PBEsol predicts that HfZr2TiO8 [Pm] has a minimum optical phonon frequency ω_min at the Γ point (imaginary modes negative) of 18.38 cm⁻¹, an average high-frequency dielectric constant of 3.412 and a long-wavelength index of refraction (isotropic average) of 1.847.
rVV10 gives hexagonal MoTe2 (shear strain of +3% between the [1-100] and [0001] directions) a minimum optical phonon frequency ω_min at the Γ point (imaginary modes negative) of 21.00 cm⁻¹.
HSE06 gives La5Ag [P4/mmm, tetragonal] a minimum optical phonon frequency ω_min at the Γ point (imaginary modes negative) of 41.27 cm⁻¹.
PBEsol predicts that Ga5NAs4 [I-4, tetragonal] has a minimum optical phonon frequency ω_min at the Γ point (imaginary modes negative) of 88.63 cm⁻¹.
MACE-MPA-0 (machine-learned potential) predicts that Ti3VC2Ga2 [P3m1, trigonal] has a minimum optical phonon frequency ω_min at the Γ point (imaginary modes negative) of 90.85 cm⁻¹.
r2SCAN gives NaAgF6 [R-3m, rhombohedral] (under 1.5 GPa pressure) a minimum optical phonon frequency ω_min at the Γ point (imaginary modes negative) of -69.67 cm⁻¹.
EAM (force field) predicts that Ta3W2 [R-3m, rhombohedral] has a minimum optical phonon frequency ω_min at the Γ point (imaginary modes negative) of 120.4 cm⁻¹.
PBEsol gives GeC [P4_2/mnm, tetragonal] a minimum optical phonon frequency ω_min at the Γ point (imaginary modes negative) of 74.31 cm⁻¹, a lattice thermal conductivity (κ_xx + κ_yy + κ_zz)/3 at room temperature of 208.5 W/(m·K), a lattice thermal conductivity κ_⊥ (normal to c) at room temperature of 182.2 W/(m·K), a c-axis component of the lattice thermal conductivity tensor at room temperature of 261.0 W/(m·K) and an isotropic average of the lattice thermal conductivity tensor at room temperature in the absence of isotopic disorder of 312.1 W/(m·K).